{"compound": "a-SiC:H with 42 at.% H (modeled as Si40C44H60)", "system": "reaction Si-CH3 + HCl → Si-Cl + CH4 of one molecule with one Si-CH3 bond, at one 1.87 Å bond picked for a low transition state, with the attacked Si bonded to 1 H and 3 C, and the leaving C to 3 H and 1 Si at angles of 107°, 112° and 114° to the bond", "method": "PBE0-D3(BJ) on r²SCAN+rVV10 geometries", "remark": "barely checked against measurements; the glass is a bond-switching model; probably about 0.2 eV too low, to judge by coupled cluster on molecules", "transition-state energy relative to the gas-phase molecule and pristine glass [eV]": 0.98, "activation energy relative to the molecule's lowest-energy state next to the bond [eV]": 1.06}